Computed values

At the r2SCAN level, SnAu2Sb (R-3m) shows a computed band gap of 0.00 eV.
At the HSE06 level, a (11-20) film of BaSrPtSi (about 11 Å thick (on the ordered crystal's own axes), with Ca for the outermost Ba) shows a computed band gap of 0.00 eV.
According to PBEsol, PtMo3S4Te4 (R3m) has a computed band gap of 0.00 eV.
According to HISS, GaTi6C (R-3) has a computed band gap of 0.00 eV.
According to LDA, the (110) face of BiAg5Mg4 (P4/mmm) (t_film = 7.1 Å) has a computed band gap of 0.00 eV.
At the r²SCAN+SOC level, the (11-20) surface of CaZnGe (P63/mmc) (6.4 Å film) shows a computed band gap of 0.00 eV.
At the HISS+SOC level, LuInO3 (Pnma) shows a computed band gap of 5.02 eV.
According to MS1, the (11-20) face of rocksaline MoMgN2 (t_film = 5.8 Å) has a computed band gap of 0.00 eV.